PBEsol ΔSCF on r2SCAN+rVV10 geometries run on bare RuAl(110), surface Al atom (bonded to 6 Ru and 3 Al, and to In of the adsorbate; level with the adsorbate-free surface's top heavy atom; one of 2 alike) beside reacted InMe3 (split into CH3In (on Al and Ru) and 2 × CH3 (on Al and Ru)), coverage 1.00 per nm² (remark: its lab check passed, but had no case like this; its calibration, in a metal, may not carry over; other products may be lower) finished: core-level Al 2p3/2 binding energy (from the Fermi level, calibrated to one measured line) = 71.96 eV
r2SCAN+rVV10 on rescaled PBEsol geometries run on aluminum(775) surface (#225), unreconstructed, vicinal to (111) (remark: not checked against measurements) finished: surface energy = 1.18 J/m2; vs experiment: Al (Fm-3m): mean surface energy 1.08 J/m² (at the melting point)